When HgCl (mercury monochloride) [#139] ((100)-plane biaxial strain: +2%, cell clamped out of plane) is calculated with SevenNet-0+D3(BJ) (machine-learned potential), the E_strain is 3.904 meV/atom and the average in-plane normal stress (+ tensile, − compressive) is 1.046 GPa. We ran DFT-r2SCAN on a nanosheet of WMoSe₄ (under an in-plane biaxial strain of +2%) and found that its E_strain is 11.09 meV/atom and its mean in-plane 2D stress (positive = tensile) is 2.779 N/m. We ran PET-OMat-S (machine-learned potential) on Ta₂Nb₃N₅ [#187] (under biaxial strain of -1.5% in the (0001) plane) and found that its E_strain is 12.14 meV/atom and its average in-plane normal stress (+ tensile, − compressive) is -11.94 GPa. When Sr3HfZr2O9 [P4/mmm] (+1% uniaxial strain along [001]) is calculated with DFT-PBEsol, the E_strain is 1.254 meV/atom and the σ (uniaxial, tension positive) is 3.096 GPa. When Se₅Te [#5] (under biaxial strain of +3% in the (010) plane) is calculated with SevenNet-l3i5+D3(BJ) (machine-learned potential), the E_strain is 6.594 meV/atom and the average in-plane normal stress (+ tensile, − compressive) is 1.298 GPa. We ran DFT-r2SCAN on Sc₃AlN₄ [#139] ((001)-plane biaxial strain: +1%, cell clamped out of plane) and found that its E_strain is 3.017 meV/atom and its average in-plane normal stress (+ tensile, − compressive) is 4.814 GPa. We ran DFT-PBEsol on TaNb₃P₄ [#5] ((010)-plane biaxial strain: +3%, cell clamped out of plane) and found that its E_strain is 41.44 meV/atom and its average in-plane normal stress (+ tensile, − compressive) is 13.66 GPa. We ran SevenNet-l3i5+D3(BJ) (machine-learned potential) on Li2TaNbO6 [C2] (+3.6% uniaxial strain along [010]) and found that its E_strain is 7.418 meV/atom and its σ (uniaxial, tension positive) is 5.604 GPa. When SnSi₂CGe₂ [#8] (under biaxial strain of +1.2% in the (001) plane) is calculated with DFT-PBE, the E_strain is 2.530 meV/atom and the average in-plane normal stress (+ tensile, − compressive) is 1.776 GPa. When HfPtSi2 [Pmn21] (-2.4% biaxial strain in the (001) plane) is calculated with DFT-PBE (remark: doubtful), the E_strain is 14.87 meV/atom. We ran rigid-ion Morse (force field) on ZrGeSi2O8 [P2/m] (+1% biaxial strain in the (100) plane) and found that its E_strain is 2.720 meV/atom and its average in-plane normal stress (+ tensile, − compressive) is 4.404 GPa. We ran WC on ScInN₂ [#166] (under biaxial strain of +1.2% in the (0001) plane) and found that its E_strain is 4.556 meV/atom and its average in-plane normal stress (+ tensile, − compressive) is 4.963 GPa. When C54-titanium disilicide (under biaxial strain of +0.5% in the (001) plane) is calculated with SevenNet-l3i5 (machine-learned potential), the E_strain is 0.603 meV/atom and the average in-plane normal stress (+ tensile, − compressive) is 1.359 GPa. When h-boron nitride (uniaxial [0001] strain of +3%) is calculated with DFT (LDA), the E_strain is 0.450 meV/atom and the σ (uniaxial, tension positive) is 0.705 GPa. We ran Tersoff (force field) on GeSi₃ [#8] (uniaxial [100] strain of -0.75%) and found that its E_strain is 0.516 meV/atom and its σ (uniaxial, tension positive) is -1.063 GPa. We ran rigid-ion Morse (force field) on θ-aluminum(III) oxide [#12] (uniaxially strained by +2.4% along [001], zero transverse strain) and found that its E_strain is 6.454 meV/atom and its σ (uniaxial, tension positive) is 9.495 GPa. When GaSc₂AlB₂N₆ [#8] (uniaxial [100] strain of +1%) is calculated with DFT-PBE, the E_strain is 0.552 meV/atom and the σ (uniaxial, tension positive) is 1.831 GPa. We ran DFT-PBEsol on SnSi2C3 [I-4m2] (-2.4% biaxial strain in the (001) plane) and found that its E_strain is 15.92 meV/atom and its average in-plane normal stress (+ tensile, − compressive) is -9.005 GPa. When Ga₄Al₂P₃As₃ [#156] (uniaxial [112̄0] strain of +1%) is calculated with PET-OMat-S+D3(BJ) (machine-learned potential), the E_strain is 0.709 meV/atom and the σ (uniaxial, tension positive) is 1.077 GPa. When MgCd₂ZnO₄ [#156] ((0001)-plane biaxial strain: -4.5%, cell clamped out of plane) is calculated with MACE-MPA-0+D3(BJ) (machine-learned potential), the E_strain is 41.59 meV/atom and the average in-plane normal stress (+ tensile, − compressive) is -11.61 GPa. We ran WC on InN [F-43m] (+3% biaxial strain in the (111) plane) and found that its E_strain is 21.34 meV/atom and its average in-plane normal stress (+ tensile, − compressive) is 6.976 GPa. We ran CHGNet 0.3.0 (machine-learned potential) on GeSi₂O₆ [#5] (under biaxial strain of -4.5% in the (001) plane) and found that its E_strain is 10.90 meV/atom and its average in-plane normal stress (+ tensile, − compressive) is -2.897 GPa. When W₂SeTe₃ [#156] (under biaxial strain of -2.4% in the (0001) plane) is calculated with rev-vdW-DF2 (remark: doubtful), the E_strain is 16.30 meV/atom. We ran DFT-r2SCAN on InGaAl₂As₂Sb₂ [#6] (under biaxial strain of +2.4% in the (001) plane) and found that its E_strain is 11.24 meV/atom and its average in-plane normal stress (+ tensile, − compressive) is 2.669 GPa.